- WNa4O5 [P-1, No. 2]: DFT-r2SCAN volumetric mass density 5.02 g cm⁻³, energy relative to the most stable decomposition products -131 meV/atom, crystal binding energy relative to isolated atoms 4.82 eV/atom
- ScSeS [P-1, No. 2]: DFT-HSE06 theoretical E_g^dir 1.84 eV, theoretical E_g (with SOC) 1.76 eV
- Sr-åkermanite (MgSr2Si2O7) [P-421m, No. 113]: DFT-r2SCAN shear modulus G 48 GPa, Young modulus 123 GPa
- CrNb8Mo3O32 [P1]: DFT-r2SCAN net magnetization 0.00 μ_B/atom
- CuAsSe [Pnma, No. 62]: r²SCAN+rVV10 elongation of the equilibrium crystal habit 1.01, particle flatness (Wulff model) 1.062, percentage of total facet area from the dominant form in the equilibrium morphology 17 %, Wulff-averaged surface energy 0.57 J/m², E_form (5 nm NP) -0.065 eV/atom, Wulff crystal sphericity 0.96
- Mn2Ge [Pnma, No. 62]: DFT-r2SCAN theoretical band gap E_g 0.00 eV
- Os2Ho5Te2 [Cmce, No. 64], (1 0 0) surface: DFT-r2SCAN WF 3.80 eV
- Li4MnNbW2O12 [P1]: DFT-r2SCAN ΔE_f -2.43 eV/atom
- PtBa4 [P2/m, No. 10]: r²SCAN+rVV10 volumetric mass density 4.72 g cm⁻³, energy relative to the most stable decomposition products -7 meV/atom, crystal binding energy relative to isolated atoms 3.44 eV/atom, D(E_F) 0.50 per eV per atom
- Y4Si3 [I-43d]: revTPSS net magnetization 0.00 μ_B/atom
- In2AgI3 [Pnma, No. 62], (0 0 1) surface: DFT-r2SCAN surface energy γ 0.11 J/m²
- MgCN2 [R-3m, No. 166], (01-12) surface: the study of adsorption in HSE06 (starting from r²SCAN's structures) ΔE_H* (HSE06) 1.66 eV
- Au3Ag2Ba [Cmcm, No. 63]: DFT-r2SCAN cell volume per atom 23.7 Å³ per atom
- cubic Laves phase SrPd2 [Fd-3m]: DFT-r2SCAN ΔE_f -0.66 eV/atom
- AlInCu2SeS3 [P1, No. 1]: r²SCAN+rVV10 net magnetization 0.00 μ_B/atom
- Ta2ZrC3 [P-3m1, No. 164]: DFT-r2SCAN bulk elastic modulus 302 GPa
- InMoHf2 [Fm-3m, No. 225], (2 1 0) surface: DFT-r2SCAN WF 3.98 eV
- FeNd3O6 [Cmc21, No. 36], (1 1 0) surface: DFT-r2SCAN (remark: 4f levels left out) electron affinity E_ea calculated with a semilocal XC functional 2.05 eV, ionization energy (IE) calculated with a semilocal XC functional 4.61 eV
- WMo3Se8 [P-6m2], (11-216) surface: the study of adsorption in HSE06 (starting from r²SCAN+rVV10's structures) ΔE_H* (HSE06) -0.83 eV
- IrNiGe2 [P21/m, No. 11]: DFT-r2SCAN shear modulus G 80 GPa, Young modulus 208 GPa
- MgSiO3 perovskite: DFT-HSE06 theoretical E_g^dir 8.04 eV [experiment: MgSiO3 (enstatite, Pbca): band gap = 8.8 eV (300 K, normal-incidence specular reflectance)]
- Hg(SCN)2 [C2/m]: DFT-r2SCAN effective mass of electrons 0.94 m0
- B2 ZnZr, (1 1 0) surface: DFT-r2SCAN (remark: on (110), N next to Zr, H to Zn and Zr) r2SCAN dissociative adsorption energy of NH3 (adjacent fragments) -2.67 eV
- MgCdSi2P4 [I-42m]: DFT-r2SCAN cell volume per atom 20.9 Å³ per atom
- moganite-type AlPO4 [P2/c, No. 13]: DFT-r2SCAN volumetric mass density 2.62 g cm⁻³, energy relative to the most stable decomposition products -78 meV/atom, crystal binding energy relative to isolated atoms 5.91 eV/atom [experiment: AlPO4 (phase not stated): density = 2.6 g/cm³ (298 K)]
- La5PSe4 [I4/mmm, No. 139]: r²SCAN+rVV10 elongation of the equilibrium crystal habit 1, particle flatness (Wulff model) 1.17, percentage of total facet area from the dominant form in the equilibrium morphology 63 %, Wulff-averaged surface energy 0.72 J/m², E_form (5 nm NP) -2.024 eV/atom, relative area of the {001} form in the equilibrium morphology 36.9 %
- La2SrTe4 [I-42d, No. 122]: DFT-HSE06 theoretical E_g^dir 1.93 eV, theoretical E_g (with SOC) 1.63 eV
- Mg7Hg8ZnO16 [C2/m]: r²SCANh ΔE_f -1.59 eV/atom
- MnP-type FeAs: DFT-r2SCAN maximum on-site magnetic moment 2.02 μ_B, net magnetization 0.00 T, absolute DOS spin polarization at E_F 0.00 %, energy advantage of parallel spin alignment over the best alternative arrangement -148 meV per magnetic atom [experiment: ordered moment = 0.5 μB (MnP type, for Fe, double-helical magnetic order)]
- Al4Au4Sr3 [I-43m, No. 217], (1 0 0) surface: DFT-PBEsol surface energy γ 1.01 J/m²
- Hf8C2N3 [C2/m, No. 12], (0 0 1) surface: DFT-r2SCAN surface energy γ 2.33 J/m²
- In2MgCu2S5 [Cm, No. 8], (3 1 2) surface: r²SCAN+rVV10 surface energy γ 0.69 J/m²